Simulation summary

Q: What does one-shot HSE06 on r2SCAN+rVV10 orbitals and geometries give for a free-standing (100) slab of tetragonal (P42/nmc) ZrO2 with 16 cation layers (indexed with a = 3.6 Å, b = 3.6 Å, c = 5.2 Å, no adsorbates) (remark: this method missed its lab check; the k-mesh can miss a band edge)?
A: The ionisation energy from the bulk band edge (mean of both faces) is 6.89 eV.

Task: estimate the one-shot HSE06 on r2SCAN+rVV10 orbitals and geometries result for an unsupported 8-cation-layer HfO2 (011) slab cleaved from the monoclinic P21/c phase (surface loading of 1 HF for every 37 Å² of each face) (remark: not checked against measurements; sensitive to the arrangement of H; the k-mesh can miss a band edge).
Answer: ionisation energy I (mean of top and bottom faces) 8.40 eV, χ (mean of both faces) 2.48 eV and calculated bandgap energy (counting any surface states) 5.91 eV

Task: estimate the HSE06 on r2SCAN+rVV10 geometries result for a free-standing (112) slab of tetragonal (P42/nmc) Hf0.5Zr0.5O2 with 8 cation layers (indexed with a = 3.6 Å, b = 3.6 Å, c = 5.2 Å, alternating Hf/Zr planes, +1.5% in-plane biaxial strain, unpassivated) (remark: this method missed its lab check; it may have no barrier to the lower form; only metastable; the k-mesh can miss a band edge).
Answer: ionisation energy from the bulk band edge (mean of both faces) 7.83 eV